Simulation summary

[r²SCAN+rVV10] clean W(110) surface, reaction HfCp(NMe2)3 → C11H22HfN3* + H* (by C-H scission; HfCp(NMe2)3 = (cyclopentadienyl)tris(dimethylamido)hafnium) at a full inhibitor layer of trichloro(propyl)silane (bound by Si(nPr)Cl3 → SiC3H7* + 3 Cl*; 1.3 per nm²), less one molecule per cell,, A = 1.48 nm² per cell (remark: an unconfirmed saddle; the inhibitors move aside, over an unknown barrier): Bader atomic charge of the W atom taking part in the reaction, at the transition state = 0.20 e, Bader atomic charge of the C atom taking part in the reaction, at the transition state = 0.12 e, Bader atomic charge of the H atom taking part in the reaction, at the transition state = -0.17 e